Computed values

At the r²SCAN+rVV10 level, barium hexafluorozirconate (BaZrF6) (space group P21/c, No. 14) shows a shear modulus G of 20 GPa and a Young's modulus of elasticity of 54 GPa.
According to r²SCAN+rVV10, Co4Pt (space group P21/m) has a shear modulus G of 89 GPa and a Young's modulus of elasticity of 236 GPa.
At the DFT (r2SCAN) level, V4GaAlN2 (space group P-6m2, No. 187) shows a shear modulus G of 124 GPa and a Young's modulus of elasticity of 297 GPa.
According to DFT (r2SCAN), Zr5SnSb3 (space group P63/mcm, No. 193) has a shear modulus G of 58 GPa and a Young's modulus of elasticity of 148 GPa.
At the DFT (r2SCAN) level, BaGa3Sn (space group I4mm, No. 107) shows a shear modulus G of 23 GPa and a Young's modulus of elasticity of 60 GPa.
According to r²SCAN+rVV10, SrCu2Ga3 (space group P6/mmm, No. 191) has a shear modulus G of 53 GPa and a Young's modulus of elasticity of 132 GPa.
At the DFT (r2SCAN) level, VSi17N24 (space group Pm, No. 6) shows a shear modulus G of 121 GPa and a Young's modulus of elasticity of 313 GPa.
At the DFT (r2SCAN) level, PrCrGe3 (space group P63/mmc, No. 194) shows a shear modulus G of 53 GPa and a Young's modulus of elasticity of 130 GPa.
At the DFT (r2SCAN) level, yttrium orthosilicate (Y2SiO5) (space group C2/c, No. 15) shows a shear modulus G of 58 GPa and a Young's modulus of elasticity of 152 GPa. Measurements on Y2SiO5 (X2, C2/c) find a shear modulus of 47 GPa (ceramic). Measurements on Y2SiO5 (phase not stated) find a Young's modulus of 123 GPa.
According to r²SCAN+U, iron(II) titanate (FeTiO3) (space group P-1, No. 2) has a shear modulus G of 67 GPa and a Young's modulus of elasticity of 178 GPa.
At the DFT (r2SCAN) level, Ag16Cu8RhO4(PO4)7 (space group P1, No. 1) shows a shear modulus G of 20 GPa and a Young's modulus of elasticity of 54 GPa.
According to DFT (r2SCAN), zinc peroxide (ZnO2) (space group Pa-3, No. 205) has a shear modulus G of 72 GPa and a Young's modulus of elasticity of 188 GPa.
According to r²SCAN+rVV10, Cu2SiTe2Se (space group Imm2) has a shear modulus G of 28 GPa and a Young's modulus of elasticity of 73 GPa.
At the DFT (r2SCAN) level, Sc6Rh7Ga16 (space group Fm-3m) shows a shear modulus G of 45 GPa and a Young's modulus of elasticity of 121 GPa.
At the DFT (r2SCAN) level, molybdenum(III) oxide (Mo2O3) (space group R-3c, No. 167) shows a shear modulus G of 169 GPa and a Young's modulus of elasticity of 425 GPa.
At the DFT (r2SCAN) level, La2SiAs (space group Cmcm, No. 63) shows a shear modulus G of 38 GPa and a Young's modulus of elasticity of 95 GPa.
According to r²SCAN+rVV10, Ge4SeS3 (space group P-1) has a shear modulus G of 22 GPa and a Young's modulus of elasticity of 54 GPa.
According to DFT (r2SCAN), MnPdAs (space group P-62m, No. 189) has a shear modulus G of 19 GPa and a Young's modulus of elasticity of 54 GPa.
According to DFT (r2SCAN), Y2OsC2 (space group Pnma, No. 62) has a shear modulus G of 80 GPa and a Young's modulus of elasticity of 200 GPa.
According to DFT (r2SCAN), Gd3Pd6Ga2 (space group Im-3m) has a shear modulus G of 44 GPa and a Young's modulus of elasticity of 116 GPa.
At the DFT (r2SCAN) level, HfMoC2 (space group R-3m) shows a shear modulus G of 211 GPa and a Young's modulus of elasticity of 512 GPa.
According to DFT (r2SCAN), MgRuO4 (space group P2/c, No. 13) has a shear modulus G of 67 GPa and a Young's modulus of elasticity of 174 GPa.
At the r²SCAN+rVV10 level, Cu2TiTe3 (space group C2/m, No. 12) shows a shear modulus G of 30 GPa and a Young's modulus of elasticity of 75 GPa.
At the r²SCAN+rVV10 level, La3Nd2Sn4 (space group P21/c, No. 14) shows a shear modulus G of 26 GPa and a Young's modulus of elasticity of 68 GPa.
According to DFT (r2SCAN), ZrTa2C3 (space group Immm, No. 71) has a shear modulus G of 215 GPa and a Young's modulus of elasticity of 521 GPa.
According to DFT (r2SCAN), GdNi2Ga (space group Pnma) has a shear modulus G of 36 GPa and a Young's modulus of elasticity of 97 GPa.
According to r²SCAN+rVV10, LiCuIn2Te4 (space group I-4) has a shear modulus G of 16 GPa and a Young's modulus of elasticity of 42 GPa.
According to DFT (r2SCAN), half-Heusler ZrIrSb has a shear modulus G of 77 GPa and a Young's modulus of elasticity of 199 GPa.
According to DFT (r2SCAN), Cs3MgF5 (space group I4/mcm, No. 140) has a shear modulus G of 12 GPa and a Young's modulus of elasticity of 32 GPa.
According to DFT (r2SCAN), Cd5ZnO6 (space group C2/m, No. 12) has a shear modulus G of 55 GPa and a Young's modulus of elasticity of 146 GPa.
According to DFT (r2SCAN), W2Mo3C (space group P4132) (no spin) has a shear modulus G of 65.5 GPa and a Young's modulus of elasticity of 183 GPa.
At the DFT (r2SCAN) level, La2Cu2Sn (space group Cmmm, No. 65) shows a shear modulus G of 23 GPa and a Young's modulus of elasticity of 61 GPa.